DFT results

(Mg, Hf) co-doped layered hexagonal AlN with 16.7% Mg and 16.7% Hf on the cation sites, layers held flat, +3% biaxial strain relative to the wurtzite phase's (0001) plane, one Al32Mg8Hf8N48 SQS cell by HSE06 on r2SCAN+rVV10 geometries (remark: not checked against measurements) -> energy referenced to the wurtzite film 88.8 meV per formula unit
amorphous mixed oxide of indium, gallium and zinc in the atomic proportions 2:1:2, O atom (bonded to 2 In and 2 Zn; 3.22 Å from the defect) (the lower in coupling of 2 such) at an O vacancy holding two H (charge 0; as two H on metals; the missing O was bonded to 2 In and 1 Zn; nearest metals Zn at 2.0 Å, In at 2.1 Å, Zn at 2.9 Å, In at 3.1 Å and Zn at 3.4 Å) by HSE06 on r2SCAN geometries (remark: such values missed their lab check; a learned potential made the glass; includes a lasting rearrangement of the glass) -> ¹⁷O C_Q 3.39 MHz
initially clean β-Si3N4(10-10) surface after adsorption of 6.8 HBr molecules per nm², 1.32 nm² surface cell by r2SCAN+rVV10 (remark: a rebuilt layer, which a real surface needn't reach) -> mean atoms-in-molecules (AIM) charge by Bader partitioning for added Br with Si coordination number 1 -0.70 e, mean bonded Br-Si interatomic distance, added Br attached to 1 Si 2.240 angstrom
the aqueous oxidation of the Si-Si bond of Si(SiH3)(OH)2-SiH3 (a cluster model of silicon) by H2O2, 6 further explicit waters, etchant at 1 mol/L, multistep oxidation by PBE0-D3(BJ)/SMD//B3LYP-D4 (remark: this method missed its lab check; in ωB97M-V/SMD it lies below a neighboring minimum, so is no barrier from that side) -> ΔG‡(TS1) vs. separated reactants (Si–O formation + H transfer, 25 °C) 66.2 kJ mol⁻¹